Calculated properties

According to RPBE on r2SCAN+rVV10 geometries, the short-circuited W(110)/Pca2_1-Hf0.5Zr0.5O2(001)/W(110) heterostructure (8 cation monolayers, chemically ordered alloy, epitaxially strained bcc W, ideal abrupt monodomain, nonpolar reference cubic fluorite, Ta substituted for the electrode metal in the plane next to the film at the top interface, P pointing toward the bottom, away from the top interface) (remark: not checked against measurements) has a top-interface electron barrier change from the unmodified interface of -0.17 eV.
At the TASK on r2SCAN+rVV10 geometries level, the short-circuited Ru(0001)/Pca2_1-Hf0.5Zr0.5O2(111)/Ru(0001) heterostructure (6 cation planes, ordered alloy film, hcp Ru strained in-plane to the film, monodomain with abrupt interfaces, P from cubic fluorite, top electrode's first atomic layer swapped entirely for Al, down-polarized (away from the top interface)) (remark: not checked against measurements) shows a top-interface electron barrier change from the unmodified interface of -0.66 eV.